r2SCAN+D3(BJ) run on CdI2-type VI2, uniaxial strain ε = +1.5% along [1-100] finished: largest local spin magnetic moment μ_spin = 2.819 μB, energy relative to the unstrained structure = 1.246 meV atom⁻¹, longitudinal stress in uniaxial tension (+) or compression (−) = 0.824 GPa